Calculations on Al1 As1 In1 P1 [R3m, no. 160] (-1.5% (0001) biaxial strain) with LDA yield a harmonic mean of the directional hole effective masses of 0.141 m_e, a strain energy of 5.076 meV per atom and a mean biaxial stress (tension positive) of -2.349 GPa.
Calculations on B1 LiCl (+1.5% (110) biaxial strain) with r²SCAN (remark: doubtful) yield a harmonic mean of the directional hole effective masses of 1.171 m_e.
With PW91, we obtain for Ag1 Cl3 Li2 [Immm, no. 71] a harmonic mean of the directional hole effective masses of 1.355 m_e.
Calculations on O5 Sb1 Ta1 [P2/m, no. 10] with r²SCAN yield a harmonic mean of the directional hole effective masses of 1.495 m_e.